Formula & Space group & System & experiment & Functional & Remark & Electron effective mass [electron masses] \\
\hline
CaLa₂TiO₆ & P2₁/c, monoclinic & uniaxial strain ∥ [010]: +0.75% & - & DFT-LDA & - & 1.51 \\
YNbO4 & P-4m2 & - & - & DFT-LDA & doubtful & 0.57 \\
ordered Hf₀.₅Zr₀.₅O₂ & P2₁/m, monoclinic & uniaxial strain ∥ [100]: +1% & - & DFT-LDA & - & 0.83 \\
La₂LuAlO₆ & Pm, monoclinic & - & - & DFT (PBEsol) & - & 0.56 \\
Sr₃As₄ & Fdd2, orthorhombic & in the unit cell of Sr₃P₄ & - & DFT (PBEsol) & - & 0.28 \\
Sc₅GaN₆ & C2/m, monoclinic & in the unit cell of Sc₅InN₆ & - & DFT (PBE) & - & 0.30 \\
MgPb₃Cd₂O₆ & P4mm, tetragonal & at 3 GPa & - & r2SCAN+rVV10 & doubtful & 2.32 \\
scandium thiophosphate (ScPS₄) & I4̄, tetragonal & - & - & TPSS & - & 1.45 \\
WMo₃S₆Se₂ & Cm, monoclinic & at 4 GPa & - & GFN1-xTB (tight binding) & doubtful & 1.12 \\
SrSnO2 & P21/m & - & - & DFT (PBE) & - & 0.97 \\
ordered AlSe₀.₅S₀.₅ & P6̄m2, hexagonal & (0001) biaxial strain, ε = +1.5% & - & DFT-LDA & - & 0.66 \\
Zn₂ZrTiO₆ & C2/m, monoclinic & (001) biaxial strain, ε = +2% & - & r2SCAN meta-GGA & - & 1.30 \\
AgSbTi₂O₆ & R3, rhombohedral & (0001) biaxial strain, ε = -2.25% & - & DFT (PBEsol) & - & 1.18 \\
3C-silicon carbide & F4̄3m, cubic & +3% strain along the [110] axis, no transverse cell relaxation & unstrained SiC (3C, F-43m): electron mass 0.32 m_e (conductivity) & vdW-DF-cx & - & 0.30 \\
Sc₂Ge₂Te₅ & P3̄m1, trigonal & - & - & DFT-LDA & - & 0.48 \\
Zn2HfSnO6 & R3 & +4.5% shear strain between [0001] and [11-20] & - & DFT (PBE) & - & 0.28 \\
niobium oxytrichloride (NbOCl₃) & P4₂/mnm, tetragonal & at 4.5 GPa & - & r2SCAN+D3(BJ) & - & 0.99 \\
Ba₂TiSnO₆ & P4/mmm, tetragonal & in the unit cell of Sr₂TiSnO₆ & - & LAK & doubtful & 0.69 \\
strontium zinc tungstate (Sr₂ZnWO₆) & P2₁/c, monoclinic & uniaxial strain ∥ [010]: +1.5% & - & optB88-vdW & - & 1.93 \\
AlNbO4 & P-4m2 & - & - & DFT (PBE) & doubtful & 0.72 \\
LaBiGa₂O₆ & I4̄2m, tetragonal & - & - & DFT (PBEsol) & - & 0.35 \\
BaCaTi₂O₆ & Fm3̄m, cubic & (111) biaxial strain, ε = +0.75% & - & vdW-DF-cx & doubtful: the result may have an error that comes from the set-up or the analysis & 0.58 \\
Y4Ti3SnO14 & R-3m & +4.5% shear strain between [1-100] and [11-20] & - & r2SCAN meta-GGA & - & 1.56 \\
InGaAl₂O₆ & Cm, monoclinic & (010) biaxial strain, ε = +1.5% & - & DFT-LDA & - & 0.30 \\